Within PET-OMat-S (machine-learned potential), ZrLiGe (I4/mmm) is found to have a shear modulus (Hill average) of 44.97 GPa, a Young's modulus (Hill average) of 111.6 GPa, an elastic constant C11 of 128.2 GPa, an elastic constant C12 of 87.70 GPa, an elastic constant C13 of 27.67 GPa and an elastic constant C33 of 118.5 GPa.